First-principles data

Q: What does PBE give for intermetallic V₃PdCd₈ (P4/mmm, No. 123) (remark: not the ground state)?
A: The DOS near EF (about ±0.4 eV) is 0.830 states/eV per atom, the spin polarisation in the vicinity of the Fermi level is 27.19 % and the largest atomic spin magnetic moment is 2.564 Bohr magnetons.

Q: What does PBE give for ordered Ta₀.₅Nb₀.₅C (P6̄, No. 174) (keeping the TaNbN₂ lattice)?
A: The DOS near EF (about ±0.4 eV) is 0.577 states/eV per atom.

Task: estimate the PBE result for Sc₅Ge₃ (scandium germanide) (P6₃/mcm, No. 193).
Answer: DOS near EF (about ±0.4 eV) 0.674 states/eV per atom

Q: What does PBE give for CoNiSi4 (C2/m) (+1.5% biaxial strain in the (001) plane)?
A: The DOS near EF (about ±0.4 eV) is 0.195 states/eV per atom.

Q: What does r²SCAN give for ordered Mo₀.₅W₀.₅N (P6̄m2, No. 187) (8% unlike-species pairs, P6̄m2 ordering)?
A: The DOS near EF (about ±0.4 eV) is 0.547 states/eV per atom.

Task: estimate the PBEsol result for W₂MoN₃ (tungsten molybdenum nitride) (Imm2, No. 44) (42% unlike-species pairs, Imm2 ordering).
Answer: DOS near EF (about ±0.4 eV) 0.521 states/eV per atom and total energy minus that of the Imm2 configuration in which 50% of pairs are unlike 1.002 meV per atom

Q: What does PBEsol give for intermetallic Mg₂ScV (Pmmm, No. 47) (magnetic ordering: ferromagnetic)?
A: The DOS near EF (about ±0.4 eV) is 0.975 states/eV per atom, the spin polarisation in the vicinity of the Fermi level is 3.61 % and the largest atomic spin magnetic moment is 2.267 Bohr magnetons.

Task: estimate the PBE+D3 result for In3GaN2As2 (P-4m2).
Answer: DOS near EF (about ±0.4 eV) 0.172 states/eV per atom

Task: estimate the LAK result for ordered WReS₃.₅Se₀.₅ (Pm, No. 6).
Answer: DOS near EF (about ±0.4 eV) 0.369 states/eV per atom

Task: estimate the r2SCAN+rVV10 result for SbBr₄ (Cmmm, No. 65) (remark: doubtful).
Answer: DOS near EF (about ±0.4 eV) 0.208 states/eV per atom

Q: What does r²SCAN give for ordered W₀.₇₅Mo₀.₂₅Se₀.₇₅Te₁.₂₅ (Pm, No. 6) (ε = +1.6% along [010], all other strain components zero)?
A: The DOS near EF (about ±0.4 eV) is 0.222 states/eV per atom.

Task: estimate the LAK result for BaNi2GeAs (Cm).
Answer: DOS near EF (about ±0.4 eV) 0.550 states/eV per atom

Task: estimate the LDA result for ordered W₀.₅Mo₀.₅GeSi (Amm2, No. 38).
Answer: DOS near EF (about ±0.4 eV) 0.176 states/eV per atom

Task: estimate the r²SCAN result for Al₆ScC₂Te₂ (Pm, No. 6) (keeping the ScRh₆C₂Te₂ lattice).
Answer: DOS near EF (about ±0.4 eV) 0.250 states/eV per atom

Q: What does LDA (VWN) give for PtNi3Si4 (Pmc21)?
A: The DOS near EF (about ±0.4 eV) is 0.277 states/eV per atom.

Q: What does PBE give for intermetallic Pt₂NiCu₉ (P4/mmm, No. 123) ([001]–[100] shear strain: +2.4%) (remark: doubtful)?
A: The DOS near EF (about ±0.4 eV) is 0.466 states/eV per atom.